Simulation summary

K$_{2}$BiF$_{5}$ (Pnma, orthorhombic); r²SCAN+rVV10; mass density: 4.88 g/cm³; formation energy ΔE$_{cp}$ relative to the most competing phases: -8 meV/atom; atomisation energy per atom: 3.99 eV atom⁻¹
Ca$_{2}$BiI (R$\bar{3}$m, rhombohedral); r²SCAN; magnetic moment per atom: 0.0 μB/atom
GdNi$_{3}$Sn$_{2}$ (P6/mmm, hexagonal); r²SCAN; mass density: 9.05 g/cm³; formation energy ΔE$_{cp}$ relative to the most competing phases: 118 meV/atom; atomisation energy per atom: 4.39 eV atom⁻¹; density of states at the Fermi level: 0.77 per eV per atom
MgNiPt$_{2}$ (I4/mmm, tetragonal); GGA-PBE; largest site-resolved magnetic moment: 0.80 Bohr magnetons; μ_0M_s: 0.22 T; magnitude of the spin polarization at the Fermi level: 70 %; energy of the lowest non-ferromagnetic order relative to the ferromagnetic state: 1 meV per magnetic atom